Computed values

Crystal	System	Method	Substitution energy [eV]
A15 GeNb3	Ag_Nb, sublattice concentration 1/24	r2SCAN	0.8